Computed values

chalcopyrite MgGeAs2, vacant As site / DD-RSH-CAM / emission width at 300 K (electron capture at charge 0): 0.27 eV
Ca8AsP3I4 (space group R-3m), Ca-site Mn, site 18h at 0.16 0.84 0.6 / r2SCAN+rVV10 with HSE06 band edges / emission width at 300 K (electron capture at charge +1): 0.34 eV